Hf₃Zr₃CN [P3], superlattice, 1/1 stacking by PET-OMAD-S (machine-learned potential) => formation energy -0.77 eV per atom
HfSeTe [P3̄m1] by BEEF-vdW => formation energy -1.06 eV per atom
Ti₂In [Cmcm] by TM (remark: doubtful: it includes the strain energy of another functional's geometry) => formation energy -0.21 eV per atom
CdSe [P6₃/mmc] by GGA-PBEsol => formation energy -0.44 eV per atom [lab value: CdSe (α, P63mc): formation enthalpy -142 kJ/mol, or -0.7359 eV/atom (298.15 K, third-law evaluation of vapour pressures, Knudsen torsion effusion)]